| Compound | Space group | System | Functional | Remark | Result |
|---|---|---|---|---|---|
| WSSe | - | two-dimensional (2D) nanosheet, in-plane strain: +2%, biaxial | Stillinger-Weber (force field) | - | strain energy Es 10.81 meV per atom; average in-plane stress (tensile positive) 2.785 N/m |
| ordered Cd0.5Zn0.5S | P3m1 | (0001) biaxial strain, ε = -1.2% | Stillinger-Weber (force field) | - | strain energy Es 3.110 meV per atom; avg. in-plane stress (+ = tension) -1.875 GPa |
| MnFe2Ni9 | P-3m1 | +1.5% biaxial strain in the (0001) plane | MEAM (force field) | - | strain energy Es 5.151 meV per atom; avg. in-plane stress (+ = tension) 4.699 GPa |
| Ge2SiN4 | P21/m | (001) biaxial strain, ε = +2.4% | LDA | doubtful | strain energy Es 15.57 meV per atom |
| ordered AlP0.75As0.25 | I-42m | (001) biaxial strain, ε = -0.5% | MACE-MPA-0 (machine-learned potential) | - | strain energy Es 0.387 meV per atom; avg. in-plane stress (+ = tension) -0.584 GPa |
| ordered AlP0.5As0.25Sb0.25 | Pmm2 | uniaxial [010] strain of -1% | LDA | - | strain energy Es 0.784 meV per atom; uniaxial stress (+ tensile, − compressive) -1.116 GPa |
| ScInGa2O6 | R3 | (0001) biaxial strain, ε = +0.75% | MACE-MPA-0 (machine-learned potential) | - | strain energy Es 1.389 meV per atom; avg. in-plane stress (+ = tension) 2.624 GPa |
| FePt4Co3 | P-4m2 | +1.5% biaxial (001) strain at constant perpendicular cell length | EAM (force field) | - | strain energy Es 9.057 meV per atom; avg. in-plane stress (+ = tension) 7.316 GPa |
| Sn2GeTe3 | P-3m1 | (11-20) biaxial strain, ε = -1% | PET-MAD-S 1.6 (machine-learned potential) | - | strain energy Es 1.516 meV per atom; avg. in-plane stress (+ = tension) -0.820 GPa |
| MgSnO2 | Imma | uniaxial [010] strain of +1% | PBE+D3(BJ) | - | strain energy Es 1.060 meV per atom; uniaxial stress (+ tensile, − compressive) 2.068 GPa |
| SnSSe | P21/m | (100) biaxial strain, ε = +1.6% | rVV10 | - | strain energy Es 4.191 meV per atom; avg. in-plane stress (+ = tension) 1.619 GPa |
| RuPt | P4/mmm | +1.6% biaxial strain in the (001) plane, other dimensions held | PET-OMAD-S (machine-learned potential) | - | strain energy Es 14.52 meV per atom; avg. in-plane stress (+ = tension) 9.725 GPa |